tetragonal BiMgBaF in P4/nmm was studied in DFT (PBEsol), where its electron effective mass m* equals 0.33 m0.
Within rMS-RPBEl, Au incorporated on the Cd sublattice (Au_Cd) in orthorhombic Cd2GeAs4 in Pnma (1 in 8) is found to have a calculated E_gap (HOMO-LUMO) of 0.000 eV.
A neutral Rh vacancy in RhF3 in Fd-3m (32-atom cell) was studied in DFT (r2SCAN), where its mean outward displacement of first-shell atoms from the defect site equals 0.046 angstrom and its largest host-atom relaxation distance equals 0.132 angstrom.
rhombohedral AcNaPo2(11-20) surface in R-3m (7.2 Å film) was studied in hybrid DFT (HSE06), where its EA equals 2.96 eV.
tetragonal AlIrSc2(1 1 0) surface in P4/mmm (11.6 Å film) was studied in DFT (PBEsol), where its DOS within ~0.2 eV of EF equals 0.570 states/eV per atom.
Fe6Ga in R-3m was studied in DFT (PBEsol), where its magnetic moment equals 1.80 Bohr magnetons per atom.
Within PBEsol+SOC, Y incorporated on the Ta sublattice (Y_Ta) in orthorhombic Ta2O5 in Pmmn (12.5% Y) (remark: doubtful: the moment doesn't fit the electron count, so bands are partly filled on this k-mesh) is found to have a net spin magnetization integrated over the cell of 1.291 μ_B, a largest local magnetic moment (spin contribution) of 0.515 μ_B and a maximum absolute local orbital moment of 0.007 μ_B.
Sn incorporated on the Ta sublattice (Sn_Ta) in TiAl3-type Pd3Ta (20% Sn) was studied in r²SCAN+SOC, where its DOS within ~0.4 eV of EF equals 0.388 states/eV per atom.
orthorhombic TaCr2MnO8 in Cmmm was studied in DFT (PBEsol) (remark: not the ground state), where its mean atomic volume equals 10.0 Å3/atom.
N incorporated on the Se sublattice (N_Se) (next to 1 Pt and 2 Sn) in monoclinic PtSn2VSe8 in P2/m (1 in 16) was studied in HSE06+D3(BJ), where its largest local magnetic moment (spin contribution) equals 1.845 μ_B.
Within GW (G₀W₀@r²SCAN), hexagonal NaBC in P-6m2 is found to have a calculated Eg of 1.07 eV.
Within DFT (r2SCAN), Li incorporated on the Cu sublattice (Li_Cu) in rhombohedral CuCo7Nb3Ti in R3m (1 in 4) is found to have a substitution energy of 0.75 eV.
Within DFT (PBEsol), tetragonal InAu2Mg3 in P4/mmm is found to have a lowest optical-branch frequency at the BZ center (negative for an imaginary mode) of 52.42 cm^-1.
Within DFT (PBEsol), Hf incorporated on the Ta sublattice (Hf_Ta) (6-fold site) in hexagonal Ta2Zr in P63/mmc (1 in 24) is found to have a substitution energy of 0.45 eV.
Within DFT (r2SCAN), a thin (10-10)-oriented layer of Cd2MgS3 (about 10 Å thick ({211} on the underlying cubic axes)) is found to have a calculated minimum direct band gap of 0.898 eV.
tetragonal CuPt5(1 1 0) surface in P4/mmm (5.8 Å film) was studied in EAM (force field), where its surface energy equals 2.26 J m-2.
Se incorporated on the Al sublattice (Se_Al) in orthorhombic perovskite AlScO3 (1 in 8) was studied in DFT (r2SCAN), where its calculated E_gap (HOMO-LUMO) equals 0.924 eV.
Within PBEsol+SOC, Ni substituting for Sb (next to 3 Se and 3 Te) in Sb2Se2Te in R3m (1 in 14) (remark: doubtful: the moment doesn't fit the electron count, so bands are partly filled on this k-mesh) is found to have a net spin magnetization integrated over the cell of 1.176 μ_B, a largest local magnetic moment (spin contribution) of 0.666 μ_B and a maximum absolute local orbital moment of 0.056 μ_B.
A neutral Mg vacancy (V_Mg) in tetragonal AgMgBa in P4/nmm (24-atom cell) was studied in DFT (LDA), where its DOS within ~0.4 eV of EF equals 0.701 states/eV per atom.
Within PET-OMat-S (machine-learned potential), rhombohedral Sn6AuCo in R-3 (remark: without LO-TO splitting) is found to have a highest phonon wavenumber at q = 0 (without LO–TO splitting) of 232 cm^-1.
Within DFT (r2SCAN), CoNiAgAl3 in I4/mmm is found to have a S-wave velocity of the polycrystalline material of 2.989 km s⁻¹ and a Debye temperature from elastic constants of 423.3 K.
Within DFT (r2SCAN), a thin (010)-oriented layer of CuY2Te (about 11 Å thick (on the ordered crystal's own axes)) is found to have a DOS within ~0.2 eV of EF of 0.635 states/eV per atom.
Within DFT (PBEsol), orthorhombic ZnO(1 0 0) surface in Pnma (14.2 Å film) is found to have an ionization potential of 5.97 eV. In experiments on ZnO (P63mc), the ionisation energy is 7.92 eV.
Within DFT (r2SCAN), MgZnGeSiO6 in Cc is found to have an electron effective mass m* of 0.40 m0.